Rh(C2H4)2Cp adsorbed on Rh(111) precovered with 12.7 H per nm², 1.57 nm² cell by RPBE//rev-vdW-DF2 (remark: the same calculation in rev-vdW-DF2 missed its lab check on clean surfaces) -> formation energy (against Rh(C2H4)2Cp(g)) 0.62 eV, coverage-induced change in adsorption energy from the clean surface (positive if weaker) 0.35 eV
two H sitting in one O vacancy of amorphous In-Ga-Zn oxide having In:Ga:Zn = 3:1:2, mean over sites, Fermi level at the conduction band minimum, against ½O2 and ½H2 by DD-PBE0 (remark: a learned potential made the glass; not checked against measurements) -> formation energy of the defect in the +2 charge state 2.76 eV, formation energy of the defect in the 0 charge state 3.86 eV
CH₃CCHC(CH₂)O* on Ni/Si-terminated NiSi(111) by optB88-vdW//rev-vdW-DF2 (remark: the same calculation in rev-vdW-DF2 missed its lab check) -> E_f [CH₄(g)/H₂O(g)/H₂(g) reference] 3.96 eV
CH₂C(C)CH on Al-terminated RuAl(100) by optB88-vdW//rev-vdW-DF2 (remark: the same calculation in rev-vdW-DF2 missed its lab check) -> formation energy referenced to gas-phase CH₄ and H₂ 5.73 eV
interface-adjacent O vacancy in the SiO₂/4H-SiC(1-100) heterostructure, 3.2 Å into the amorphous SiO2 from interface 2, at a site bonded to 2 Si, Fermi level at the VBM of 4H-SiC, against O2 molecules by r2SCAN meta-GGA (remark: one site in one model; not converged with the cell's size; not checked against measurements) -> formation energy, charge state +2 7.06 eV
TaN (tantalum nitride) (P-6m2, hexagonal), neutral tantalum vacancy (V_Ta), rich limits set by the pure elements or spontaneous vacancies, ignoring other compounds by optB86b-vdW on r2SCAN geometries (remark: not checked against measurements) -> defect formation energy (Ta-rich) 3.66 eV, defect formation energy (N-rich) 0.99 eV
SiH2I adsorbed on Si-terminated tetragonal WSi2(112) by optB88-vdW//rev-vdW-DF2 (remark: the same calculation in rev-vdW-DF2 missed its lab check; some starts fell apart, so it may be short-lived) -> E_f [SiH₄(g)/HI(g)/H₂(g) reference] -1.80 eV
CCHCHC(ads) on Ru(0001) by rev-vdW-DF2 (remark: this method missed its lab check) -> formation energy referenced to gas-phase CH₄ and H₂ 3.38 eV
adsorbed Ti(CH₃C(CH₂)CH₃)(CH₃)Cl₂ on the aluminum-terminated (110) surface of Al₃Ti by rev-vdW-DF2 (remark: this method missed its lab check) -> formation energy w.r.t. Ti(s) + CH₄(g) + HCl(g) + H₂(g) -0.75 eV
SiH₂N(CH₃)₂ on Si-terminated TaSi₂(10-12) by r2SCAN+rVV10//rev-vdW-DF2 (remark: the same calculation in rev-vdW-DF2 missed its lab check) -> formation energy referenced to gas-phase CH₄, NH₃, SiH₄ and H₂ -0.02 eV
Zr(CH3)Cp2 adsorbed on Si-terminated ZrSi2(021) (axes c < a < b) by optB88-vdW//rev-vdW-DF2 (remark: the same calculation in rev-vdW-DF2 missed its lab check) -> formation energy w.r.t. Zr(s) + CH₄(g) + H₂(g) 8.67 eV
O₂ interstitial in amorphous In-Zn oxide with a cation ratio of In:Zn = 1:2, at a site beside a void where it rests at charge 0 as a triplet O2 molecule, with O bonded to In at 2.62 Å, and O bonded to no metal, Fermi level at the conduction band minimum, against O2 gas by HSE06 hybrid DFT (remark: a learned potential made the glass; not checked against measurements, and a related check on crystals missed; without dispersion; one site in one model) -> formation energy of the defect in the 0 charge state 0.84 eV, formation energy of the defect in the -1 charge state 0.19 eV, formation energy of the defect in the -2 charge state -0.19 eV
SiH₂N(CH₃)₂(ads) on Mo(321) by rev-vdW-DF2 (remark: this method missed its lab check) -> formation energy referenced to gas-phase CH₄, NH₃, SiH₄ and H₂ -1.35 eV
nitrogen substituting for oxygen in amorphous indium gallium zinc oxide (In:Ga:Zn = 4:2:3), at an O site originally bonded to In at 2.07 Å, In at 2.10 Å, In at 2.17 Å, Fermi level at the conduction band minimum, against ½N2 and ½O2 by HISS (remark: a learned potential made the glass; not checked against measurements, and a related check on crystals missed; one site in one model) -> formation energy of the defect in the +1 charge state 5.79 eV, formation energy of the defect in the -1 charge state 4.24 eV
oxygen vacancy near the a-Al₂O₃/a-InGa₃Zn₂O₈ interface, 3.1 Å into the amorphous Al2O3 from interface 2, at a site bonded to 3 Al, Fermi level at the VBM of amorphous InGa3Zn2O8, against O2 molecules by HSE06 hybrid DFT (remark: one site in one model; not checked against measurements) -> formation energy, charge state +1 2.18 eV, formation energy, charge state 0 5.71 eV
Cl interstitial in amorphous Ga-Zn-O (Ga:Zn = 1:1), at a site where it rests at charge -1 as a chloride ion, with Cl bonded to Zn at 2.32 Å, Ga at 2.63 Å, Fermi level at the conduction band minimum, against ½Cl2 by HSE06 hybrid DFT (remark: a learned potential made the glass; not checked against measurements; one site in one model) -> formation energy of the defect in the -1 charge state -1.34 eV
fluorine substituting for oxygen in amorphous indium gallium zinc oxide (In:Ga:Zn = 1:2:1), mean over sites, Fermi level at the conduction band minimum, against ½F2 and ½O2 by DD-PBE0 (remark: a learned potential made the glass; not checked against measurements) -> formation energy of the defect in the +1 charge state -0.34 eV
NH₂NH on Ir(111) with 3.9 preadsorbed NH per nm², 1.03 nm² cell by optB88-vdW//rev-vdW-DF2 (remark: the same calculation in rev-vdW-DF2 missed its lab check on clean surfaces; the layer has a lower arrangement that the search missed; the search may have missed a lower arrangement of the layer) -> formation energy referenced to gas-phase NH₃ and H₂ 1.21 eV, coverage-induced change in adsorption energy from the clean surface (positive if weaker) 0.80 eV
substitutional fluorine impurity (F_O) in an amorphous oxide of In and Zn in the atomic ratio 1:5, at an O site originally bonded to Zn at 2.00 Å, Zn at 2.11 Å, In at 2.15 Å, In at 2.21 Å, Fermi level at the conduction band minimum, against ½F2 and ½O2 by HSE06 hybrid DFT (remark: a learned potential made the glass; not checked against measurements; one site in one model) -> formation energy of the defect in the +1 charge state -1.53 eV
CH₂CHC on the Si-terminated IrSi(011) surface (axes b < a < c) by rev-vdW-DF2 (remark: this method missed its lab check) -> formation energy referenced to gas-phase CH₄ and H₂ 3.27 eV
nitrogen substituting for oxygen in amorphous indium gallium zinc oxide (In:Ga:Zn = 1:3:2), at an O site originally bonded to Ga at 1.85 Å, In at 2.09 Å, In at 2.09 Å, Fermi level at the conduction band minimum, against ½N2 and ½O2 by r2SCAN meta-GGA (remark: a learned potential made the glass; not checked against measurements, and a related check on crystals missed; one site in one model) -> formation energy of the defect in the +1 charge state 5.20 eV, formation energy of the defect in the -1 charge state 4.23 eV
CHC on Si-terminated NbSi₂(10-12) by rev-vdW-DF2 (remark: this method missed its lab check) -> formation energy referenced to gas-phase CH₄ and H₂ 2.11 eV
Sc(CH3NC(CH3)NCH2)Cp2 adsorbed on Sc/Si-terminated ScSi(010) (axes c < a < b) by r2SCAN+rVV10//rev-vdW-DF2 (remark: the same calculation in rev-vdW-DF2 missed its lab check; the program warned about an electronic state) -> formation energy w.r.t. Sc(s) + CH₄(g) + NH₃(g) + H₂(g) 12.23 eV
CH₂N adspecies on the Si termination of C54 TiSi₂(111) by rev-vdW-DF2 (remark: this method missed its lab check) -> E_f [CH₄(g)/NH₃(g)/H₂(g) reference] 1.15 eV
interstitial F in amorphous In-Ga-Zn oxide (In:Ga:Zn = 2:1:1), at a site where it rests at charge -1 as a fluoride ion, with F bonded to Ga at 1.99 Å, In at 2.19 Å, Fermi level at the conduction band minimum, against ½F2 by DD-PBE0 (remark: a learned potential made the glass; not checked against measurements; one site in one model) -> formation energy of the defect in the -1 charge state -3.32 eV
Hf(NH₂)(HI)I₃* on Hf/N-terminated HfN(100) by optB88-vdW//rev-vdW-DF2 (remark: the same calculation in rev-vdW-DF2 missed its lab check; the program warned about an electronic state) -> formation energy w.r.t. Hf(s) + HI(g) + NH₃(g) + H₂(g) -9.92 eV
SiF₂I(ads) on Si-terminated MoSi₂(112), tetragonal phase by rev-vdW-DF2 (remark: this method missed its lab check; some starts fell apart, so it may be short-lived) -> formation energy referenced to gas-phase HF, SiH₄, HI and H₂ -4.18 eV
SiHCl₂ on Si-terminated NiSi₂(111) by optB88-vdW//rev-vdW-DF2 (remark: the same calculation in rev-vdW-DF2 missed its lab check) -> E_f [HCl(g)/SiH₄(g)/H₂(g) reference] -2.54 eV
O interstitial in amorphous In-Ga-O (In:Ga = 1:1), at a site where it rests at charge 0 as a peroxide ion, with O bonded to Ga at 1.92 Å, Ga at 2.08 Å, In at 2.56 Å, and O bonded to Ga at 2.07 Å, In at 2.12 Å, Fermi level at the conduction band minimum, against ½O2 by HSE06 (relaxed in HSE06) (remark: a learned potential made the glass; not checked against measurements, and a related check on crystals missed; one site in one model) -> formation energy of the defect in the 0 charge state 1.19 eV, formation energy of the defect in the -1 charge state 0.60 eV, formation energy of the defect in the -2 charge state -0.29 eV
MoH adsorbed on Si-terminated Mo5Si3(110) by rev-vdW-DF2 (remark: this method missed its lab check) -> ΔE_f vs. Mo(s) and H₂(g) 1.02 eV
oxygen interstitial close to the amorphous SiO₂/amorphous InGaZnO₄ interface, 0.4 Å into the amorphous InGaZnO4 from interface 2, bonded to 1 O + 1 Si at charge +1, bonded to 1 Si + 1 Zn at charge -2, Fermi level at the VBM of amorphous InGaZnO4, against O2 molecules by r2SCAN meta-GGA (remark: one site in one model; the defect moves or rebonds away from this site; not converged with the cell's size; not checked against measurements) -> formation energy, charge state -2 2.66 eV
BHOC(CF3)(CHC(CF3)(O)) adsorbed on Cu(111) by optB88-vdW//rev-vdW-DF2 (remark: the same calculation in rev-vdW-DF2 missed its lab check) -> E_form relative to BH₃, H₂O, CH₄, HF and H₂ gases 7.96 eV